borophosphosilicate glass with three B and two P to 14 Si (modelled as Si28B6P4O75), reaction P=O + HCl → P(Cl)-OH of one molecule with one P=O bond, at one 1.45 Å bond picked for a low transition state, with the attacked P bonded to 4 O, and the double bond's O to 1 P, with the molecule beside it, before it reacts by r²SCAN+rVV10 (remark: the glass is a bond-switching model) => distance from the attacked P to the double bond's O 1.47 Å, distance from the attacked P to the molecule's Cl 3.61 Å, distance from the molecule's Cl to the transferred H 1.34 Å, distance from the double bond's O to the transferred H 1.60 Å